Computed values

| Compound | Method | Ec(second layer) - Ec(first layer) [eV] | Ev(first layer) - Ev(second layer) [eV] | Theoretical band gap of the first layer [eV] | Theoretical band gap of the second layer [eV] |
|---|---|---|---|---|---|
| GaSb0.1875As0.8125/AlAs heterostructure (substrate: In0.1875Al0.8125As(001)) | HSE06 + spin-orbit coupling | 0.191 | 0.762 | 0.921 | 1.87 |